At the r²SCAN+U level, monoclinic CaLaCoNbO₆ in Pc, No. 7 (for T = 600 K) shows a median mean free path of heat carriers of 15 nm, a median v_g (heat carriers) of 3.1 km s⁻¹ and a thermal-conductivity-weighted median phonon lifetime of 4.4 ps. According to r²SCAN+rVV10, InTeI in P21/c (at 300 K) has a median mean free path of heat carriers of 10 nm, a median v_g (heat carriers) of 1.1 km s⁻¹ and a thermal-conductivity-weighted median phonon lifetime of 9.6 ps. According to r²SCAN, orthorhombic Sr₃Al₂Ge₂ in Immm, No. 71 has a ħω_max of 48 meV. According to HSE06 + spin-orbit coupling, holes in Ba2P2S6 in P21/c has a thermoelectric power (TEP) at 300 K with doping of 1e+18 per cubic centimetre of 700 μV K⁻¹, a thermoelectric power (TEP) at 300 K with doping of 1e+19 per cubic centimetre of 502 μV K⁻¹, a thermoelectric power (TEP) at 300 K with doping of 1e+20 per cubic centimetre of 307 μV K⁻¹ and a thermoelectric power (TEP) at 300 K with doping of 1e+21 per cubic centimetre of 127 μV K⁻¹. At the r²SCAN + spin-orbit coupling level, negative charge carriers (e⁻) in SC16 GaAs (remark: The undoped crystal's own electrons and holes change the coefficient by 10 μV/K or more up to 10¹⁸ per cm³ at 300 K, up to 10¹⁹ at 600 K and up to 10¹⁹ at 900 K, and the second set's often at heavier doping and lower temperature too. Those values hang on the gap, and on giving electrons and holes the same relaxation time. r2SCAN can close a real gap) shows a thermoelectric power (TEP) at 300 K with doping of 1e+18 per cubic centimetre of -87 μV K⁻¹, a thermoelectric power (TEP) at 300 K with doping of 1e+19 per cubic centimetre of -53 μV K⁻¹ and a thermoelectric power (TEP) at 300 K with doping of 1e+20 per cubic centimetre of -74 μV K⁻¹. At the r²SCAN + spin-orbit coupling level, negative charge carriers (e⁻) in hexagonal LiTcO₄·3H₂O in P6₃mc, No. 186 (remark: The electrons are so heavy that they may hop rather than move in bands, which the calculation assumes) shows a thermoelectric power (TEP) at 600 K with doping of 1e+18 per cubic centimetre of -905 μV K⁻¹, a thermoelectric power (TEP) at 600 K with doping of 1e+19 per cubic centimetre of -706 μV K⁻¹, a thermoelectric power (TEP) at 600 K with doping of 1e+20 per cubic centimetre of -508 μV K⁻¹ and a thermoelectric power (TEP) at 600 K with doping of 1e+21 per cubic centimetre of -307 μV K⁻¹. According to r²SCAN, BaVF7 in P21/m has a Ba-projected ⟨ω_ph⟩ of 96 1/cm, a V-projected ⟨ω_ph⟩ of 395 1/cm and a F-projected ⟨ω_ph⟩ of 311 1/cm. At the r²SCAN level, SrSnS3 in Cmcm shows an RMS atomic displacement (S, a axis, 298 K) of 0.103 Å, an rms displacement of S along the b axis at 298 K of 0.096 Å and a root mean square atomic displacement (S, ∥ c, 298 K) of 0.089 Å. At the r²SCAN level, LiCaVO4 in Cmcm shows a vib. free energy (50 K) of 71 meV atom⁻¹, a vib. free energy (100 K) of 70 meV atom⁻¹, a vib. free energy (200 K) of 62 meV atom⁻¹, a vib. free energy (298 K) of 46 meV atom⁻¹, a vib. free energy (600 K) of -37 meV atom⁻¹ and a vib. free energy (1000 K) of -201 meV atom⁻¹. According to r²SCAN+U, sarcopside-type Co3(PO4)2 in P21/c has a mean force-constant self-term for Co of 168 N/m, a mean force-constant self-term for P of 977 N/m and a mean force-constant self-term for O of 333 N/m. At the r²SCAN + spin-orbit coupling level, negative charge carriers (e⁻) in monoclinic Ba₃SrN₂F₂ in Cm, No. 8 shows a thermoelectric power (TEP) at 300 K with doping of 1e+18 per cubic centimetre of -521 μV K⁻¹, a thermoelectric power (TEP) at 300 K with doping of 1e+19 per cubic centimetre of -327 μV K⁻¹, a thermoelectric power (TEP) at 300 K with doping of 1e+20 per cubic centimetre of -154 μV K⁻¹ and a thermoelectric power (TEP) at 300 K with doping of 1e+21 per cubic centimetre of -39 μV K⁻¹. According to r²SCAN, orthorhombic Ca₂CuO₃ in Immm, No. 71 has a mean coefficient of linear thermal expansion at 100 K of 5.5 10⁻⁶/K, a mean coefficient of linear thermal expansion at 200 K of 10.6 10⁻⁶/K, a mean coefficient of linear thermal expansion at 300 K of 12.6 10⁻⁶/K, a mean coefficient of linear thermal expansion at 400 K of 13.5 10⁻⁶/K, a mean coefficient of linear thermal expansion at 500 K of 13.9 10⁻⁶/K and a mean coefficient of linear thermal expansion at 700 K of 14.4 10⁻⁶/K.